Simulation summary

* BaO6RuSrTi in F-43m, cubic: HSE06 (remark: doubtful: the cell and its end members may not have kept one structure) mixing enthalpy with respect to Fm-3m Sr2TiRuO6 and Fm-3m Ba2TiRuO6 6.133 meV/atom